rev-vdW-DF2 predicts that SiGe5 in I-4m2, No. 119 (at 3 GPa) has a volume of 21.9 A^3/atom.